Computed values

compound; case; functional; remark; result
amorphous indium gallium oxide with an atomic In:Ga ratio of 1:5; Ga atom (bonded to 4 O at 1.81 to 1.86 Å) (the higher in coupling of 2 such), pristine structure from quench run 3; LAK on r²SCAN geometries; "such values missed their lab check; a learned potential made the glass"; gallium-71 quadrupolar coupling C_Q 16.4 MHz
amorphous gallium zinc oxide with an atomic Ga:Zn ratio of 5:1; "Ga atom (bonded to 5 O; 3.09 Å from the defect) at an O vacancy (charge 0; the missing O was bonded to 3 Ga; nearest metals Ga at 1.2 Å, Ga at 1.7 Å, Ga at 2.6 Å, Ga at 3.1 Å and Ga at 3.1 Å)"; DFT-r2SCAN; "such values missed their lab check; a learned potential made the glass; includes a lasting rearrangement of the glass"; "gallium-71 quadrupolar coupling C_Q 22.0 MHz; electric-field-gradient (EFG) asymmetry η 0.23"
amorphous Ga-Zn oxide (Ga:Zn = 1:2); "Ga atom (bonded to 4 O; 3.09 Å from the defect) at an O vacancy with one H 2.4 Å away (charge -1; as H on metal; the missing O was bonded to 1 Ga and 3 Zn; the metals nearest to the vacant site are Zn at 1.6 Å, Ga at 1.8 Å, Zn at 2.0 Å, Zn at 2.5 Å and Zn at 3.5 Å)"; LAK on r²SCAN geometries; "such values missed their lab check; a learned potential made the glass; metals trap two of the electrons, and in HSE06 such forms are almost never as stable as charge +1"; gallium-71 quadrupolar coupling C_Q 17.9 MHz
amorphous oxide with a metal composition of In:Ga:Zn = 1:4:1; "Ga atom (bonded to 4 O; 2.83 Å from the defect) at an O vacancy (charge +2; the missing O was bonded to 1 In, 2 Ga and 1 Zn; nearest metals In at 2.4 Å, Ga at 2.5 Å, Zn at 2.7 Å, Ga at 2.8 Å and Zn at 3.2 Å)"; HSE06 on r²SCAN geometries; "such values missed their lab check; a learned potential made the glass; includes a lasting rearrangement of the glass"; gallium-71 quadrupolar coupling C_Q 16.8 MHz
amorphous Ga-Zn oxide (Ga:Zn = 1:1); "Ga atom (bonded to 4 O; 2.82 Å from the defect) at interstitial H (charge -1; as H on metal; nearest metals Ga at 1.6 Å, Ga at 2.5 Å, Zn at 2.7 Å, Ga at 2.8 Å and Zn at 3.0 Å)"; HSE06 on r²SCAN geometries; "such values missed their lab check; a learned potential made the glass; usually not the lowest form at this charge; includes a lasting rearrangement of the glass"; gallium-71 quadrupolar coupling C_Q -36.8 MHz
amorphous Ga-Zn oxide (Ga:Zn = 2:1); Ga atom (bonded to 4 O at 1.82 to 1.90 Å), defect-free, quenched sample 6; LAK on r²SCAN geometries; "such values missed their lab check; a learned potential made the glass"; gallium-71 quadrupolar coupling C_Q -15.9 MHz
amorphous indium gallium oxide with an atomic In:Ga ratio of 1:2; "Ga atom (bonded to 4 O; 3.51 Å from the defect) at an O vacancy with one H 2.3 Å away (charge -1; as H on metal; the missing O was bonded to 1 In and 3 Ga; the metals nearest to the vacant site are Ga at 1.6 Å, Ga at 1.7 Å, Ga at 2.3 Å, In at 2.7 Å and Ga at 3.3 Å)"; DFT-r2SCAN; "such values missed their lab check; a learned potential made the glass; metals trap two of the electrons, and in HSE06 such forms are almost never as stable as charge +1"; "gallium-71 quadrupolar coupling C_Q 26.1 MHz; electric-field-gradient (EFG) asymmetry η 0.52"
amorphous In-Ga oxide (In:Ga = 2:1); Ga atom (bonded to 4 O at 1.83 to 1.93 Å), defect-free, quenched sample 6; r²SCAN with semicore states; "such values missed their lab check; a learned potential made the glass"; gallium-71 quadrupolar coupling C_Q 29.9 MHz
amorphous Ga2O3; "Ga atom (bonded to 6 O; 3.80 Å from the defect) at an O vacancy holding one H (charge +1; as H on metal; the missing O was bonded to 3 Ga; nearest metals Ga at 2.0 Å, Ga at 2.0 Å, Ga at 2.2 Å, Ga at 3.1 Å and Ga at 3.3 Å)"; DFT-r2SCAN; "such values missed their lab check; a learned potential made the glass; the sign means little, as η is near 1"; "gallium-71 quadrupolar coupling C_Q 7.5 MHz; electric-field-gradient (EFG) asymmetry η 0.92"
amorphous oxide with a metal composition of In:Ga:Zn = 2:3:1; Ga atom (bonded to 5 O at 1.86 to 2.09 Å), pristine structure from quench run 8; r²SCAN with semicore states; "such values missed their lab check; a learned potential made the glass"; gallium-71 quadrupolar coupling C_Q -21.2 MHz
amorphous In-Ga-Zn oxide (In:Ga:Zn = 2:1:3); "Ga atom (bonded to 4 O; 3.68 Å from the defect) at an O vacancy holding two H (charge +2; as one H on metal and a hydroxyl; the missing O was bonded to 2 In and 2 Zn; nearest metals In at 2.1 Å, In at 2.2 Å, Zn at 2.6 Å, Zn at 3.1 Å and Zn at 3.2 Å)"; HSE06 on r²SCAN geometries; "such values missed their lab check; a learned potential made the glass"; gallium-71 quadrupolar coupling C_Q -9.8 MHz
amorphous oxide with a metal composition of In:Ga:Zn = 1:2:1; Ga atom (bonded to 4 O at 1.82 to 1.87 Å) (the higher in coupling of 2 such), pristine structure from quench run 7; LAK on r²SCAN geometries; "such values missed their lab check; a learned potential made the glass"; gallium-71 quadrupolar coupling C_Q 10.6 MHz
amorphous oxide with a metal composition of In:Ga:Zn = 4:1:1; Ga atom (bonded to 4 O at 1.80 to 1.89 Å), pristine structure from quench run 6; r²SCAN with semicore states; "such values missed their lab check; a learned potential made the glass"; gallium-71 quadrupolar coupling C_Q 23.6 MHz